Computed values

Formula  Space group  Method  Remark  ΔE_f [eV atom⁻¹]  experimental value
orthorhombic SrCaIr2Fe2Sn4  C222  MS-B86bl  not the ground state; doubtful: it includes the strain energy of another functional's geometry  -0.21  -
tetragonal Pd3In2  I4/mmm  GGA-PBEsol  -  -0.51  -
cubic IrNi3  Pm-3m  GGA-PBEsol  -  0.05  -
tetragonal AgCd2InS4  I-42m  HSE  -  -0.68  -
cubic Ti2MoRu  Fm-3m  HSE  -  -0.44  -
orthorhombic BaZn2AlGe  Imm2  MS2  -  -0.35  -
orthorhombic RbYLuF7  Amm2  PET-MAD-S 1.6+D3(BJ) (machine-learned potential)  -  -4.21  -
orthorhombic Sc2NiZnSi2  Pmm2  HSE  doubtful: it includes the strain energy of another functional's geometry  -0.71  -
TaTi3CN  Cm  PET-OMat-S (machine-learned potential)  -  -0.93  -
rhombohedral HgSnCl6  R-3  optB88-vdW  -  -0.94  -
monoclinic AgHg2InSe3S  Cm  MS0  doubtful: it includes the strain energy of another functional's geometry  -0.31  -
TiAl3  P63/mmc  LAK  doubtful: it includes the strain energy of another functional's geometry  -0.35  TiAl3 (γ, I4/mmm): formation enthalpy = -142.3 kJ/mol, or -0.3687 eV/atom
AlB2-type tantalum diboride  -  r²SCAN  -  -0.66  formation enthalpy = -209.2 kJ/mol (hexagonal, 298 K)
tetragonal SrYAg2  P4/mmm  HSE  doubtful: it includes the strain energy of another functional's geometry  -0.27  -
orthorhombic Cu2SiSe2Te  Imm2  r²SCAN-L  doubtful: it includes the strain energy of another functional's geometry  -0.24  -
trigonal Cd2Al2S2Se3  P-3m1  PET-MAD-S 1.6+D3(BJ) (machine-learned potential)  -  -0.95  -
hexagonal BaAuO2  P63/mmc  GGA-PBEsol  -  -1.40  -
rhombohedral Ag2Li2SrP2  R-3m  r²SCAN  -  -0.65  -
MnAu4  I4/m  HSE  -  -0.24  -
Ni3PdSi8  Pm-3m  DFT-LDA  -  -0.40  -
tetragonal Al3GaP2N2  I4/mmm  PET-OMAD-S (machine-learned potential)  -  -0.14  -
orthorhombic CdHg3S2Te2  Amm2  DFT-LDA  -  -0.25  -
rhombohedral BaIrNiAu  R3m  r²SCAN+rVV10  -  -0.12  -
hexagonal Ta2Ti3C2N3  P-6m2  vdW-DF-cx  -  -1.03  -
monoclinic CoPtCu10  C2/m  DFT-LDA  doubtful: it includes the strain energy of another functional's geometry  0.06  -
cubic Ta3CrRu4  Im-3m  GGA-PBEsol  -  -0.21  -
tetragonal LiBa2NTe  P4/mmm  PET-OMAD-S (machine-learned potential)  -  -0.95  -
trigonal GaAlAsN  P3m1  r²SCAN  -  -0.37  -
trigonal MgZn2SSe2  P3m1  WC  -  -0.83  -
rhombohedral Ba2AuP  R3m  optB88-vdW  -  -0.97  -
CaZn3Al4  P4/mmm  r²SCAN  -  -0.20  -
monoclinic Ge5S2SeTe2  C2/m  GGA-PBEsol  -  -0.16  -